Calculated properties

amorphous InGaZnO_x (In/Ga/Zn molar ratio 1/1/4), Zn atom (with a share of the trapped electrons; neighbours O at 2.02, 2.04 and 2.08 Å; nearest metal Ga at 2.56 Å; 1.73 Å from the defect) at an O vacancy (charge 0; the missing O was bonded to 1 Ga and 2 Zn; nearest metals Ga at 1.5 Å, Zn at 1.7 Å, Zn at 2.2 Å, Zn at 3.1 Å and Zn at 3.2 Å) / HSE06 on r²SCAN geometries (remark: such values missed their lab check; a learned potential made the glass) / ⁶⁷Zn quadrupolar coupling constant C_Q 12.6 MHz / EFG tensor asymmetry 0.60
amorphous In-Ga-Zn oxide (In:Ga:Zn = 1:3:6), Zn atom (bonded to 4 O; 2.54 Å from the defect) at interstitial H (charge -1; as a hydroxyl; nearest metals Ga at 2.5 Å, Zn at 2.5 Å, In at 3.0 Å, In at 3.0 Å and Ga at 3.0 Å) / HSE06 on r²SCAN geometries (remark: such values missed their lab check; a learned potential made the glass; it may ionize in a larger cell; metals trap two of the electrons, and in HSE06 such forms are almost never as stable as charge +1) / ⁶⁷Zn quadrupolar coupling constant C_Q -24.2 MHz
amorphous Ga-Zn oxide (Ga:Zn = 1:5), Zn atom (bonded to 4 O; 3.04 Å from the defect) at interstitial H (charge -1; as a hydroxyl; nearest metals Ga at 2.4 Å, Zn at 2.4 Å, Zn at 2.8 Å, Zn at 3.0 Å and Zn at 3.1 Å) / LAK on r²SCAN geometries (remark: such values missed their lab check; a learned potential made the glass; metals trap two of the electrons, and in HSE06 such forms are almost never as stable as charge +1; includes a lasting rearrangement of the glass) / ⁶⁷Zn quadrupolar coupling constant C_Q 20.6 MHz
amorphous InGaZnO4 (cooled at 3 K/ps), Zn atom (bonded to 5 O; 3.53 Å from the defect) at an O vacancy (charge +2; the missing O was bonded to 2 In and 1 Ga; nearest metals In at 2.0 Å, Ga at 2.1 Å, Ga at 2.5 Å, In at 2.7 Å and Ga at 3.3 Å) / r2SCAN (remark: such values missed their lab check; a learned potential made the glass) / ⁶⁷Zn quadrupolar coupling constant C_Q 13.2 MHz / EFG tensor asymmetry 0.84
amorphous indium zinc oxide with an atomic In:Zn ratio of 1:5, Zn atom (bonded to 5 O; 3.48 Å from the defect) at interstitial H (charge +1; as a hydroxyl; nearest metals Zn at 2.4 Å, Zn at 2.4 Å, Zn at 2.5 Å, In at 2.7 Å and Zn at 2.7 Å) / LAK on r²SCAN geometries (remark: such values missed their lab check; a learned potential made the glass) / ⁶⁷Zn quadrupolar coupling constant C_Q -16.9 MHz
amorphous InGaZnO_x (In/Ga/Zn molar ratio 2/1/3), Zn atom (bonded to 4 O at 1.97 to 2.07 Å), non-defective cell, melt-quench realization 7 / r2SCAN (remark: such values missed their lab check; a learned potential made the glass) / ⁶⁷Zn quadrupolar coupling constant C_Q -17.2 MHz / EFG tensor asymmetry 0.82
amorphous In-Ga-Zn oxide (In:Ga:Zn = 3:1:2), Zn atom (bonded to 5 O; to 4 O without the defect; 2.78 Å from the defect) at interstitial H (charge -1; as a hydroxyl; nearest metals Ga at 2.6 Å, In at 2.7 Å, In at 2.7 Å, Zn at 2.8 Å and Zn at 2.8 Å) / r2SCAN (remark: such values missed their lab check; a learned potential made the glass; metals trap two of the electrons, and in HSE06 such forms are almost never as stable as charge +1; includes a lasting rearrangement of the glass) / ⁶⁷Zn quadrupolar coupling constant C_Q 10.6 MHz / EFG tensor asymmetry 0.83
amorphous In-Ga-Zn oxide (In:Ga:Zn = 2:1:2), Zn atom (bonded to 5 O; 3.52 Å from the defect) at interstitial H (charge +1; as a hydroxyl; nearest metals Ga at 2.4 Å, Zn at 2.4 Å, Ga at 2.9 Å, Zn at 3.0 Å and In at 3.3 Å) / r2SCAN (remark: such values missed their lab check; a learned potential made the glass) / ⁶⁷Zn quadrupolar coupling constant C_Q -14.2 MHz / EFG tensor asymmetry 0.73
amorphous indium zinc oxide with an atomic In:Zn ratio of 1:2, Zn atom (with a share of the trapped electrons; neighbours O at 1.92 and 1.99 Å; nearest metal Zn at 2.43 Å; 4.69 Å from the defect) at interstitial H (charge -1; as a hydroxyl; nearest metals Zn at 2.5 Å, Zn at 2.5 Å, In at 2.7 Å, In at 2.9 Å and Zn at 3.0 Å) / HSE06 on r²SCAN geometries (remark: such values missed their lab check; a learned potential made the glass; it may ionize in a larger cell; metals trap two of the electrons, and in HSE06 such forms are almost never as stable as charge +1; includes a lasting rearrangement of the glass) / ⁶⁷Zn quadrupolar coupling constant C_Q 42.4 MHz / EFG tensor asymmetry 0.74
amorphous Ga-Zn oxide (Ga:Zn = 1:2), Zn atom (bonded to 4 O; 2.42 Å from the defect) at interstitial H (charge +1; as a hydroxyl; nearest metals Ga at 2.4 Å, Zn at 2.4 Å, Zn at 2.5 Å, Zn at 2.9 Å and Zn at 3.0 Å) / LAK on r²SCAN geometries (remark: such values missed their lab check; a learned potential made the glass; includes a lasting rearrangement of the glass) / ⁶⁷Zn quadrupolar coupling constant C_Q -13.0 MHz
amorphous In-Ga-Zn oxide (In:Ga:Zn = 3:1:1), Zn atom (bonded to 4 O and 1 H; to 4 O without the defect; 1.99 Å from the defect) at an O vacancy with one H 2.2 Å away (charge -1; as H on metal; the missing O was bonded to 4 In; the metals nearest to the vacant site are In at 1.8 Å, In at 2.0 Å, In at 2.4 Å, In at 2.6 Å and In at 3.7 Å) / LAK on r²SCAN geometries (remark: such values missed their lab check; a learned potential made the glass; it may ionize in a larger cell; metals trap two of the electrons, and in HSE06 such forms are almost never as stable as charge +1) / ⁶⁷Zn quadrupolar coupling constant C_Q -14.4 MHz
amorphous In-Zn oxide (In:Zn = 1:1), Zn atom (with a share of the trapped electrons; neighbours O at 1.93, 2.04 and 2.14 Å; nearest metal In at 2.77 Å; 3.76 Å from the defect) at interstitial H (charge -1; as a hydroxyl; nearest metals Zn at 2.5 Å, Zn at 2.7 Å, In at 2.8 Å, In at 2.8 Å and In at 3.0 Å) / r2SCAN (remark: such values missed their lab check; a learned potential made the glass; it may ionize in a larger cell; metals trap two of the electrons, and in HSE06 such forms are almost never as stable as charge +1) / ⁶⁷Zn quadrupolar coupling constant C_Q 23.1 MHz / EFG tensor asymmetry 0.68
amorphous In-Zn oxide (In:Zn = 1:3), Zn atom (bonded to 4 O; 2.83 Å from the defect) at an O vacancy with one H 2.5 Å away (charge -1; as H on metal; the missing O was bonded to 1 In and 3 Zn; the metals nearest to the vacant site are Zn at 1.5 Å, Zn at 1.7 Å, In at 2.1 Å, Zn at 2.1 Å and Zn at 3.1 Å) / HSE06 on r²SCAN geometries (remark: such values missed their lab check; a learned potential made the glass; it may ionize in a larger cell; metals trap two of the electrons, and in HSE06 such forms are almost never as stable as charge +1) / ⁶⁷Zn quadrupolar coupling constant C_Q 22.4 MHz
amorphous gallium zinc oxide with an atomic Ga:Zn ratio of 2:1, Zn atom (bonded to 5 O; to 4 O without the defect; 3.35 Å from the defect) at an O vacancy (charge +2; the missing O was bonded to 3 Ga; nearest metals Ga at 1.7 Å, Ga at 1.9 Å, Ga at 2.5 Å, Ga at 3.3 Å and Zn at 3.3 Å) / LAK on r²SCAN geometries (remark: such values missed their lab check; a learned potential made the glass; includes a lasting rearrangement of the glass) / ⁶⁷Zn quadrupolar coupling constant C_Q -14.9 MHz
amorphous indium zinc oxide with an atomic In:Zn ratio of 5:1, Zn atom (bonded to 4 O at 1.89 to 2.12 Å), non-defective cell, melt-quench realization 5 / r2SCAN (remark: such values missed their lab check; a learned potential made the glass; the sign means little, as η is near 1) / ⁶⁷Zn quadrupolar coupling constant C_Q -15.0 MHz / EFG tensor asymmetry 0.94
amorphous InGaZnO_x (In/Ga/Zn molar ratio 5/1/6), Zn atom (bonded to 4 O; 3.69 Å from the defect) at an O vacancy with one H 2.6 Å away (charge -1; as H on metal; the missing O was bonded to 2 In and 2 Zn; the metals nearest to the vacant site are In at 1.6 Å, In at 1.9 Å, Zn at 2.6 Å, Zn at 2.7 Å and Zn at 2.9 Å) / LAK on r²SCAN geometries (remark: such values missed their lab check; a learned potential made the glass; it may ionize in a larger cell; metals trap two of the electrons, and in HSE06 such forms are almost never as stable as charge +1; the sign means little, as η is near 1) / ⁶⁷Zn quadrupolar coupling constant C_Q 16.0 MHz